Computed values

Crystal	Symmetry	Case	Method	Remark	Result
Fe2 In1 Mn1	Fm3̄m	-	r²SCAN	not the ground state	volume 14.4 Å³/atom
In1 S3 Sb1	C2/m	(100) plane strained biaxially by -0.5%	r²SCAN+D3(BJ)	-	volume 24.2 Å³/atom
Sb1 Ta1 Ti1	I4/mmm	[001], [110] shear strain component = +5.4%	HSE03	-	density of states within about 0.2 eV of the Fermi level 0.462 states/eV per atom; energy relative to the unstrained cell 6.325 meV/atom; shear stress 1.954 GPa
Cu1 Rh1 W2	I4/mmm	-	MACE-MPA-0 (machine-learned potential)	-	bulk modulus 307 GPa
Co2 Mn1 Ta2 V1	C2/m	-	GGA-PBEsol	-	magnetic moment 0.15 μB/atom
F1 I3 Rb2 V1	Immm	-	PET-OMat-S (machine-learned potential)	-	shear modulus (Hill average) 6.67 GPa; Young's modulus (Hill average) 17.88 GPa; Poisson's ratio (Hill average) 0.340; longitudinal speed of sound in a polycrystal 2.582 km/s; transverse speed of sound in a polycrystal 1.271 km/s; elastic Debye temperature 129.0 K
L12 Ni3Ge	Pm-3m	-3% biaxial strain in the (111) plane	MS-PBEl	-	mean Fermi velocity 1.674 10⁵ m/s; energy relative to the unstrained cell 28.01 meV/atom; mean in-plane stress, positive in tension -15.22 GPa
Cl1 H1 In1	I4/mmm	external pressure of 2 GPa	GW (G0W0@r²SCAN)	-	theoretical smallest direct gap 4.253 eV
Rb3Al2GaBi3H3	R3	+3% uniaxial strain along [1-100], other dimensions held	r²SCAN	-	theoretical band gap 0.42 eV
ordered Mo₀.₂₅W₀.₇₅	Immm	(010) plane strained biaxially by +2%	optB88-vdW	-	density of states within about 0.2 eV of the Fermi level 0.507 states/eV per atom; mean Fermi velocity 7.020 10⁵ m/s; energy relative to the unstrained cell 18.99 meV/atom; mean in-plane stress, positive in tension 9.035 GPa
ordered In₀.₂₅Ga₀.₂₅Al₀.₅N	Amm2	-	HSE	-	theoretical band gap 2.91 eV
Ac1 Cs1 Se1 Te1	R3m	-	SevenNet-l3i5+D3(BJ) (machine-learned potential)	-	shear modulus (Hill average) 11.61 GPa; Young's modulus (Hill average) 30.26 GPa; elastic constant C11 40.17 GPa; elastic constant C12 20.11 GPa; elastic constant C13 17.00 GPa; elastic constant C33 42.00 GPa
Bi2 Ca1 Hf1 O6	R3	external pressure of 6 GPa	HSE	-	theoretical band gap 4.19 eV
1T-SnSe2	P-3m1	at 1 GPa	rVV10	without LO-TO splitting	highest zone-center phonon 222 cm-1
C1 Ge2 Mo2 Sn1	I4̄m2	-	DFT-LDA	-	density of states within about 0.2 eV of the Fermi level 0.546 states/eV per atom
Ca4ZnO5	I4	-	MACE-MPA-0+D3(BJ) (machine-learned potential)	-	formation energy -2.86 eV/atom